DFT results

amorphous Ga-Zn oxide (Ga:Zn = 5:1), O atom (neighbours Ga at 1.87 Å (which has 4 O), Ga at 1.96 Å (5 O), Ga at 2.00 Å (4 O), Ga at 2.25 Å (5 O); 2.92 Å from the defect) at an O vacancy (charge +2; the missing O was bonded to 3 Ga; nearest metals Ga at 2.3 Å, Ga at 2.3 Å, Ga at 2.9 Å, Ga at 3.0 Å and Zn at 3.3 Å)
functional: DFT-r2SCAN
remark: not checked against measurements; a learned potential made the glass; includes a lasting rearrangement of the glass; without the cell's charged background, about 0.2 eV higher per unit of positive charge; with the core hole its sign may differ
initial-state O 1s core-level binding energy shift relative to the O average in the defect-free film: 0.94 eV
initial-state O 1s core-level binding energy shift relative to the same atom in the defect-free structure: 0.83 eV